Simulation summary

| Compound | Space group | System | Functional | Remark | Isotropic hyperfine parameter a(⁶⁹Ga) [MHz] | Ga-69 dipolar hyperfine constant A_dip (A∥ = A_iso + 2A_dip) [MHz] |
|---|---|---|---|---|---|---|
| wurtzite GaN | P63mc | Mn on Ga's site next to a vacancy of Ga, charge -2, spin 3/2, about Cs symmetry, nucleus: Ga with 4 N at 1.85 to 1.98 Å, 3.17 Å from the atom with the most spin, mean of 2 alike | DD-PBE0 on HSE06 geometries | may be spin-contaminated; the isotropic part lacks core polarization | 21.7 | 1.41 |
| beta-Ga2O3 | C2/m | S on O's site next to a vacancy of Ga, charge 0, spin 1/2, on the Ga site with 4 O at a mean 1.84 Å and the O site with 3 Ga at a mean 1.87 Å, about C1 symmetry, nucleus: Ga with 6 O at 1.92 to 2.13 Å, 3.63 Å from the atom with the most spin | PBEsol on HSE06 geometries | a lower, rearranged state exists; the isotropic part lacks core polarization | -9.46 | 1.26 |